First-principles data

## CdZn₄Se₄S (I4̄), temperature: 300
r²SCAN results
κ_L,c(300 K) from DFT (r2SCAN) + phonon BTE: 7.30 W m⁻¹ K⁻¹

## Zn₂SnSiN₄ (Pc), temperature: 300
r²SCAN results
κ_L,c(300 K) from DFT (r2SCAN) + phonon BTE: 35.63 W m⁻¹ K⁻¹

## marcasite-type FeP₂, temperature: 300
r²SCAN results
κ_L,c(300 K) from DFT (r2SCAN) + phonon BTE: 88.91 W m⁻¹ K⁻¹

## Ba5Bi3O (Fmmm), temperature: 300
r²SCAN results
κ_L,c(300 K) from DFT (r2SCAN) + phonon BTE: 0.52 W m⁻¹ K⁻¹

## CdAlSbTe (Pmn21), temperature: 300
r2SCAN+rVV10 results
κ_L,c(300 K) from DFT (r2SCAN) + phonon BTE: 5.15 W m⁻¹ K⁻¹

## CaNb2O4 (Pbcn), temperature: 300
r²SCAN results
κ_L,c(300 K) from DFT (r2SCAN) + phonon BTE: 22.04 W m⁻¹ K⁻¹

## alpha-Bi₂Te₃, temperature: 300, grain: 50
r2SCAN+rVV10 results
κ_L,c(300 K) from DFT (r2SCAN) + phonon BTE: 0.75 W m⁻¹ K⁻¹
bulk-normalised phonon thermal conductivity κ_ph/κ_ph,bulk at grain size d = 50 nm and T = 300 K (r2SCAN): 61.6 %
expt.: thermal conductivity = 0.007 W/(cm K), or 0.7 W/(m K) (along c, 298 K)

## Zn₂PI (Pna2₁), temperature: 300
r²SCAN results
κ_L,c(300 K) from DFT (r2SCAN) + phonon BTE: 0.82 W m⁻¹ K⁻¹
relative increase in r²SCAN κ_lat at T = 300 K on removing phonon-isotope scattering: 1.04 %

## ZnAl₂GeN₄ (Pmn2₁), temperature: 300
r²SCAN results
κ_L,c(300 K) from DFT (r2SCAN) + phonon BTE: 75.09 W m⁻¹ K⁻¹

## RbTlTiO₃ (Pnma), temperature: 300
r2SCAN+rVV10 results
κ_L,c(300 K) from DFT (r2SCAN) + phonon BTE: 0.72 W m⁻¹ K⁻¹

## AgZnGaTe₃ (I4̄2d), temperature: 300
r2SCAN+rVV10 results
κ_L,c(300 K) from DFT (r2SCAN) + phonon BTE: 2.07 W m⁻¹ K⁻¹

## MgBe₂Se₃ (Cmc2₁), temperature: 300, grain: 20
r²SCAN results
κ_L,c(300 K) from DFT (r2SCAN) + phonon BTE: 21.29 W m⁻¹ K⁻¹

## Cu₂ZnGeTeS₃ (P1), temperature: 300
r²SCAN results
κ_L,c(300 K) from DFT (r2SCAN) + phonon BTE: 6.40 W m⁻¹ K⁻¹

## rock-salt BaTe, temperature: 300
r²SCAN results
κ_L,c(300 K) from DFT (r2SCAN) + phonon BTE: 8.32 W m⁻¹ K⁻¹

## CuGa₃P₂Se₂ (Fmm2), temperature: 300
r²SCAN results
κ_L,c(300 K) from DFT (r2SCAN) + phonon BTE: 11.81 W m⁻¹ K⁻¹

## MgCd3S4 (I-42m), temperature: 300
r²SCAN results
κ_L,c(300 K) from DFT (r2SCAN) + phonon BTE: 7.94 W m⁻¹ K⁻¹

## chalcopyrite CdSnP₂
r²SCAN results
κ_L,c(300 K) from DFT (r2SCAN) + phonon BTE: 17.71 W m⁻¹ K⁻¹
expt.: thermal conductivity = 14 W/(m K) (chalcopyrite, 300 K)

## Cd3Te2S (P3m1)
r²SCAN results
κ_L,c(300 K) from DFT (r2SCAN) + phonon BTE: 3.52 W m⁻¹ K⁻¹

## chalcopyrite-type ZnSiP₂, temperature: 300
r²SCAN results
κ_L,c(300 K) from DFT (r2SCAN) + phonon BTE: 27.95 W m⁻¹ K⁻¹
relative increase in r²SCAN κ_lat at T = 300 K on removing phonon-isotope scattering: 3.5 %

## kesterite-type Cu₂ZnSiTe₄, temperature: 300
r²SCAN results
κ_L,c(300 K) from DFT (r2SCAN) + phonon BTE: 7.69 W m⁻¹ K⁻¹

## CdBe₄Te₅ (I4̄), temperature: 300
r²SCAN results
κ_L,c(300 K) from DFT (r2SCAN) + phonon BTE: 11.26 W m⁻¹ K⁻¹

## MgInGaTe4 (I-4), temperature: 300
r²SCAN results
κ_L,c(300 K) from DFT (r2SCAN) + phonon BTE: 3.14 W m⁻¹ K⁻¹

## CuGaTeS (I2₁2₁2₁), temperature: 300
r²SCAN results
κ_L,c(300 K) from DFT (r2SCAN) + phonon BTE: 5.29 W m⁻¹ K⁻¹
relative increase in r²SCAN κ_lat at T = 300 K on removing phonon-isotope scattering: 1.12 %

## HgCd₄Ga₂Se₈ (I4̄m2), temperature: 300
r2SCAN+rVV10 results
κ_L,c(300 K) from DFT (r2SCAN) + phonon BTE: 1.98 W m⁻¹ K⁻¹